DFT results

Task: estimate the DD-r²SCANH with spin-orbit coupling result for Ca7SnGe16O40 [C2, monoclinic].
Answer: calculated band-gap energy 4.5 eV

Task: estimate the r²SCAN+rVV10 result for the SrCa3O4(100) surface [Pm-3m, cubic] (remark: from the mean of two faces 0.8 eV apart).
Answer: electron affinity at the semilocal level 0.15 eV and depth of the valence band maximum below the vacuum level in semilocal DFT 4.00 eV

Q: What does r2SCAN give for the Sr2Au3Zn5(130) surface [Ibam, orthorhombic]?
A: The γ_surf is 0.8 J/m^2.

Q: What does r²SCAN+rVV10 give for Pb3CdSe4 [R-3m, rhombohedral]?
A: The crystallographic density Dx is 8.00 g/cc, the energy above the convex hull of competing phases is 24 meV per atom and the cohesive energy (E_coh) is 3.34 eV per atom.

Q: What does HSE06 give for wurtzite-kesterite Cu2ZnSiSe4?
A: The formation energy of the most stable exchange antisite pair is 0.25 eV.

Q: What does r²SCAN+rVV10 give for Ce5Sn3 [I4/mcm, tetragonal]?
A: The total magnetic moment per atom is 1.1 Bohr magnetons per atom.

Q: What does r²SCAN+rVV10 give for CuIn2AsSe2 [I-4m2, tetragonal]?
A: The formation energy of the most stable exchange antisite pair is 0.40 eV.

Q: What does the study of a defect (r²SCAN, against HSE06's band edges) give for Si on P's site in BeP2 [C2/c]?
A: The E_f(defect) at EF = (EV + EC)/2 for the most favorable chemical potentials is 1.76 eV.

Task: estimate the r²SCAN with independent particles and HSE06's gap, at long wavelengths result for PbFCl-type ZrOS (gap: HSE06, wavelength: 589, thickness: 500).
Answer: static refractive index in the independent-particle approximation 2.94 and Δn(ω→0) in the IPA 0.048

Q: What does HSE06, as a correction to r²SCAN+rVV10 give for the (110) surface of CuAlTeS [Cc] (remark: from the mean of two faces 0.4 eV apart)?
A: The HSE06 ionisation potential (IP) is 5.71 eV and the electron affinity (EA) from the HSE06 hybrid functional is 3.23 eV.

Q: What does r2SCAN give for Mg8V5O16 [P1]?
A: The atomic volume is 10 Å3/atom.

Task: estimate the HSE06 result for LuScO3 [P6_3cm, hexagonal].
Answer: calculated direct band gap 4.71 eV and calculated band gap in the presence of spin-orbit coupling 4.69 eV

Task: estimate the r2SCAN result for Ba3Pt2Zn2As4 [P-3m1].
Answer: crystallographic density Dx 7.38 g/cc, energy above the convex hull of competing phases 34 meV per atom, cohesive energy (E_coh) 3.88 eV per atom and N(EF) 0.46 per eV per atom

Q: What does r²SCAN+rVV10 give for BaSiO3 [P21/c]?
A: The atomic volume is 15 Å3/atom.

Q: What does HSE06 give for Tl2ZrTe3 [P2_1/m, monoclinic]?
A: The calculated direct band gap is 0.50 eV and the calculated band gap in the presence of spin-orbit coupling is 0.31 eV.

Task: estimate the r2SCAN result for the Sc3ZrO(100) surface [Cm, monoclinic].
Answer: γ_surf 1.5 J/m^2

Task: estimate the r2SCAN result for Ac4Ir6O19 [I23, cubic].
Answer: total magnetic moment per atom 0.0 Bohr magnetons per atom

Task: estimate the r2SCAN result for the ErCoC2(100) surface [Amm2, orthorhombic].
Answer: r2SCAN molecular adsorption energy of NH3 -1.10 eV

Q: What does PBEsol give for the Hf5Si3N(0001) surface [P6_3/mcm, hexagonal]?
A: The E_vac − EF is 3.5 eV.

Q: What does r2SCAN give for the YMoN2(012) surface [Pnma, orthorhombic]?
A: The γ_surf is 1.8 J/m^2.

Task: estimate the r2SCAN result for ZrAl2Si [I-4m2, tetragonal].
Answer: bulk modulus 117 GPa

Q: What does HSE06 give for Ba2CaC6O6N6 [R-3, rhombohedral]?
A: The calculated band-gap energy is 6.0 eV.

Q: What does the study of a defect in HSE06 (with r²SCAN's lattice and size correction) give for a selenium antisite on the copper site in CuAsSe [Pbcn, orthorhombic]?
A: The acceptor transition level of the defect above the valence band maximum (HSE06) is 0.04 eV and the HSE06 trap depth of the deepest defect level, relative to the nearest band edge is 0.04 eV.

Task: estimate the r2SCAN result for IrPt2 [P-3m1, trigonal].
Answer: enthalpy of formation 0.1 eV per atom

Task: estimate the r2SCAN result for Ta54F [P-4m2, tetragonal] (NSP calculation).
Answer: atomic volume 18 Å3/atom

Q: What does r2SCAN give for CaB5O7F3 [Cmc2_1, orthorhombic]?
A: The atomic volume is 10 Å3/atom.

Q: What does r2SCAN give for PbZrO3 [Amm2, orthorhombic]?
A: The crystallographic density Dx is 7.84 g/cc, the energy above the convex hull of competing phases is 41 meV per atom and the cohesive energy (E_coh) is 6.11 eV per atom.
When PbZrO3 (Pbam) is measured, the density is 8.3 g/cm³.

Q: What does r²SCAN+rVV10 give for U2NiSb4 [P-4m2, tetragonal]?
A: The crystallographic density Dx is 9.84 g/cc, the energy above the convex hull of competing phases is -45 meV per atom, the cohesive energy (E_coh) is 4.59 eV per atom and the N(EF) is 0.49 per eV per atom.

Q: What does the study of doping limits (r²SCAN, against HSE06's band edges) give for Cu2SiSeS2 [Cmc21]?
A: The n-type Fermi-level limit below EC is 1.04 eV, the E_pin(p-type) − E_VBM is -0.44 eV and the min(n-type doping limit below CBM, p-type doping limit above VBM) is -0.44 eV.

Task: estimate the HSEsol result for Mg8Cd8OTe8Se7 [P1].
Answer: enthalpy of formation -0.9 eV per atom

Q: What does r²SCAN0 give for Ca2BNF12 [R-3m, rhombohedral] (NSP calculation)?
A: The enthalpy of formation is -2.0 eV per atom.

Task: estimate the r²SCAN+rVV10 result for SrTe2 [Pa-3, cubic].
Answer: atomic volume 40 Å3/atom